At the r²SCAN+rVV10 level, PbSeO4 [No. 14] shows a total magnetic moment per atom of 0.00 μB per atom.
At the r²SCAN level, CrWO4 [Cmmm] shows a total magnetic moment per atom of 0.00 μB per atom.
At the r²SCAN level, HfRhBi [No. 216] shows a total magnetic moment per atom of 0.00 μB per atom.
According to HSE06, BaCaTi2O6 [No. 38] has a total magnetic moment per atom of 0.00 μB per atom.
According to HSE06+D3, Tl4AgBr4F [No. 71] has a total magnetic moment per atom of 0.00 μB per atom.
According to r²SCAN, Sr8Pd23AuO32 [No. 119] has a total magnetic moment per atom of 0.00 μB per atom.
At the r²SCAN+rVV10 level, Dy3S2Cl5 [No. 62] (remark: 4f moments left out) shows a total magnetic moment per atom of 0.00 μB per atom.
At the r²SCAN level, Sc5Pd3 [No. 193] shows a total magnetic moment per atom of 0.00 μB per atom.
According to r²SCAN, Hf2N [P-3m1] has a total magnetic moment per atom of 0.00 μB per atom.
At the rev-vdW-DF2 level, BiInSe3 [R3m] shows a total magnetic moment per atom of 0.00 μB per atom.
At the r²SCAN+rVV10 level, BaZnGeSe4 [Ama2] shows a total magnetic moment per atom of 0.00 μB per atom.
According to vdW-DF3-opt2, Tl2O [No. 166] has a total magnetic moment per atom of 0.00 μB per atom.
At the r²SCANh level, rock-salt GaN [Fm-3m] shows a total magnetic moment per atom of 0.00 μB per atom.
According to r²SCAN+U, HgCo15(CO3)16 [No. 148] has a total magnetic moment per atom of 0.04 μB per atom.
At the r²SCAN level, LaAl [No. 63] shows a total magnetic moment per atom of 0.00 μB per atom.
At the r²SCAN+rVV10 level, Sr3In4Pb [No. 63] shows a total magnetic moment per atom of 0.00 μB per atom.
According to r²SCAN, Pd3Au13 [No. 38] has a total magnetic moment per atom of 0.00 μB per atom.
At the r²SCAN level, β-Sn2P2O7 shows a total magnetic moment per atom of 0.00 μB per atom.
According to r²SCAN, Ba3Ga3NbSi2O14 [P321] has a total magnetic moment per atom of 0.00 μB per atom.
At the r²SCAN level, Pd13Al2 [No. 12] (remark: the magnetic order is undecided) shows a total magnetic moment per atom of 0.04 μB per atom.
At the r²SCAN+rVV10 level, Hf3O [R-3c] shows a total magnetic moment per atom of 0.00 μB per atom.
At the r²SCAN+D4 level, TaNbSe [No. 129] shows a total magnetic moment per atom of 0.00 μB per atom.
According to r²SCAN, Ca3Nb4O12F2 [No. 166] has a total magnetic moment per atom of 0.00 μB per atom.
At the r²SCAN+rVV10 level, Heusler Ni2MnAl shows a total magnetic moment per atom of 1.20 μB per atom.
According to r²SCAN, Sr8Ga16S31 [No. 1] has a total magnetic moment per atom of 0.00 μB per atom.
At the r²SCAN+rVV10 level, GeSb2Te4 [No. 160] shows a total magnetic moment per atom of 0.00 μB per atom.
At the r²SCAN+rVV10 level, ordered SbTe0.5S2.5 [No. 11] shows a total magnetic moment per atom of 0.00 μB per atom.
At the r²SCAN level, La2Co3 [No. 64] shows a total magnetic moment per atom of 0.00 μB per atom.
At the r²SCAN level, Ba3TiO5 [No. 140] shows a total magnetic moment per atom of 0.00 μB per atom.
According to r²SCAN, Dy2Ta3Ge4 [P21/c] (remark: 4f moments left out) has a total magnetic moment per atom of 0.00 μB per atom.
According to r²SCAN, Cu3GeSe4 [No. 121] has a total magnetic moment per atom of 0.00 μB per atom.
At the r²SCAN+rVV10 level, ordered Zr0.5Ti0.5B2 [No. 191] shows a total magnetic moment per atom of 0.00 μB per atom.